Simulation summary

Hf(OEt)4 adsorbed on bare β-Mo2N(001), coverage 0.69 per nm², intact | r²SCAN+rVV10 (remark: the surface is metastable, as it has a lower form) | shortest O(adsorbate)-Mo(surface) bond length: 2.16 Å | largest Hf-O bond length change upon adsorption: 0.170 Å | largest C-O bond length change upon adsorption: 0.020 Å | largest C-H bond length change upon adsorption: 0.015 Å
cyclo[C(CH2CH3)(O)CHCHCHCH] adsorbed on Mo(110) | rev-vdW-DF2 | shortest adsorbate-to-substrate O–Mo bond distance: 2.10 Å | shortest adsorbate-to-substrate C–Mo bond distance: 2.15 Å | longest C-C bond length in the adsorbate: 1.54 Å | intra-adsorbate C–O bond length: 1.48 Å